Computed values

DFT-r2SCAN gives tetragonal Cr1 Ga2 Pd4 Sc1 (P4/mmm) a 11 component of the elastic stiffness tensor in Voigt notation of 169 GPa, a 12 component of the elastic stiffness tensor in Voigt notation of 141 GPa, a 13 component of the elastic stiffness tensor in Voigt notation of 128 GPa, a 33 component of the elastic stiffness tensor in Voigt notation of 194 GPa, a 44 component of the elastic stiffness tensor in Voigt notation of 74.4 GPa and a 66 component of the elastic stiffness tensor in Voigt notation of 75.2 GPa.

DFT-HSE06 gives LaScRuO6 (P312) a theoretical bandgap of 0.39 eV.

DFT-r2SCAN gives Sc2Ir6C (Fm-3m) an ε$_1$ at 633 nm of 16 and an optical dielectric constant (imaginary part, 633 nm) of 21.

DFT-r2SCAN predicts that orthorhombic Ce2 Ni3 Si5 (Ibam) has a Si 3p PDOS per atom integrated over occupied states of 2.8 and a silicon 3p band centre (filled states only, Fermi level at zero) of -3.89 eV.

r2SCAN+U gives V(BF4)F (C2/c) an electron effective mass m$_n$* (density of states) of 1.9 m0, an effective density of states in the conduction band at room temperature of 6.5e+19 cm^-3, an energy of the next same-spin conduction band above the lowest conduction band of 0.18 eV, a valence band DOS mass of 43 m0, an effective valence band density of states (300 K) of 7e+21 cm^-3 and an energy separation to the next valence band of the same spin of 0.02 eV.

r2SCAN+rVV10 predicts that triclinic C$_{12}$H$_{10}$Cl$_2$HgN$_2$O$_4$ (P$\bar{1}$) has a H–O nearest-neighbor distance of 1.02 Å, a H–C nearest-neighbor distance of 1.08 Å, a C–O nearest-neighbor distance of 1.24 Å, a N–C nearest-neighbor distance of 1.33 Å, a closest C–C contact distance of 1.38 Å and a N–Hg nearest-neighbor distance of 2.42 Å.

r2SCAN+rVV10 predicts that orthorhombic At1 H2 Li1 (Cmcm) has a size of the H NMR quadrupolar coupling C$_Q$ of 0.223 MHz, a frequency of the uppermost H NQR line of 0.168 MHz, an At-site V$_{zz}$ of -6.92 ×10²¹ V/m² and an At-site field-gradient asymmetry parameter of 0.20.

DFT-r2SCAN predicts that tetragonal La5 Rh4 Si10 (P4/mbm) has a Rh-site V$_{zz}$ of -1.19 ×10²¹ V/m² and a Rh-site field-gradient asymmetry parameter of 0.74.